When 1/3[-12-10](10-10) slip in ZnO (zinc(II) oxide) [P6_3mc, #186] (interplanar spacing 1.87 Å at the slip plane) is calculated with r²SCAN, the modulus of the Burgers vector for this slip is 3.236 Å.
We ran r²SCAN on 1/6[11-2](111) slip in CdTe (cadmium(II) telluride) [F-43m, #216] (glide set, on the plane adjacent to a pre-existing intrinsic stacking fault, as in twinning) and found that its modulus of the Burgers vector for this slip is 2.677 Å.
We ran r²SCAN on slip by [100] on (010) in Cu3Ge [Pmmn] (between atomic planes 2.08 Å apart, axes b < c < a) and found that its modulus of the Burgers vector for this slip is 5.235 Å.
When 1/2[1-10](110) slip in Pt (platinum) [Fm-3m, #225] is calculated with r²SCAN, the modulus of the Burgers vector for this slip is 2.787 Å.
We ran r²SCAN on 1/6[11-2](111) slip in GaP (gallium(III) phosphide) [F-43m, #216] (glide set, ε⊥ = −3% (tension positive), work against the corresponding fixed normal stress included) and found that its modulus of the Burgers vector for this slip is 2.226 Å.
We ran r²SCAN on [001](100) slip in RuTi [Pm-3m, #221] and found that its modulus of the Burgers vector for this slip is 3.066 Å.
We ran r²SCAN on slip by 1/2[1-10] on (111) in GaAs [F-43m] (in the glide set) and found that its modulus of the Burgers vector for this slip is 4.008 Å.
We ran r²SCAN on 1/6[-1-12](111) slip in HfC (hafnium monocarbide) [Fm-3m, #225] and found that its modulus of the Burgers vector for this slip is 1.895 Å.